{"compound": "wurtzite AlN", "system": "Mg_Al–Li_Al, charge 0, spin 3/2, about Cs symmetry, nucleus: N with 2 Al at 1.86 Å, 1 Li at 1.97 Å and 1 Mg at 2.08 Å, with the most spin", "method": "r2SCAN on HSE06 geometries", "remark": "in a test radical the isotropic part was over 25% off the all-electron value", "a_iso(¹⁴N) [MHz]": 13.1, "¹⁴N anisotropic hyperfine constant b (A∥ = a + 2b) [MHz]": 10.8}
{"compound": "α-GaN", "system": "Li_i–Li_Ga, charge 0, spin 1/2, about Cs symmetry, nucleus: N with 4 Ga at 1.93 to 1.95 Å, 2.98 Å from the atom with the most spin, mean of 2 alike", "method": "DD-PBE0 on HSE06 geometries", "a_iso(¹⁴N) [MHz]": 3.12, "¹⁴N anisotropic hyperfine constant b (A∥ = a + 2b) [MHz]": 3.29, "CQ(¹⁴N) [MHz]": 0.39, "N↑ − N↓ in the atom's Voronoi cell [electrons]": 0.058}
{"compound": "h-BN", "space_group": "P63/mmc", "system": "Mg on B's site next to a vacancy of N, at the measured lattice, charge +1, spin 1/2, about Cs symmetry, nucleus: N with 3 B at 1.44 to 1.45 Å, 2.45 Å from the atom with the most spin, mean of 2 alike", "method": "PBEsol on HSE06 geometries", "a_iso(¹⁴N) [MHz]": 4.36, "¹⁴N anisotropic hyperfine constant b (A∥ = a + 2b) [MHz]": 1.74, "CQ(¹⁴N) [MHz]": 0.18, "N↑ − N↓ in the atom's Voronoi cell [electrons]": 0.029}